Computed values

Within PBEsol, Rb2LuGaBr5Cl (space group P1, No. 1) (remark: doubtful: the cell and its end members may not have kept one structure) is found to have an energy of mixing from Rb2LuGaBr6 and Rb2LuGaCl6 in the R-3 structure of -2.167 meV/atom.